First-principles data

crystal & system & theory & remark & log10 of the uptake rate on W(110) over that on hydroxylated Si3N4 (150 °C) & log10 of the uptake rate on W(110) over that on hydroxylated Si3N4 (250 °C) & log10 of the uptake rate on W(110) over that on hydroxylated Si3N4 (350 °C) \\
\hline
bare W(110) versus β-Si3N4(0001) with 6.0 OH and 6.0 NH per nm² & initial uptake of tetrakis(dimethylamido)hafnium after the inhibitor bis(dimethylamino)dimethylsilane (100 Pa; a layer with a one-molecule gap in each cell wherever it stays), gas-phase precursor at a pressure of 10 Pa & transition-state theory on rev-vdW-DF2//r2SCAN+rVV10 (no better than guessing on published processes) & this method missed its lab check on sticking probabilities; first steps on ideal surfaces, not a film's selectivity; the slab has a lower form; this approach missed its lab check on selectivity; uptake on W(110) may be too high; uptake on hydroxylated Si3N4 may be too high & 0.0 & 0.0 & 0.3 \\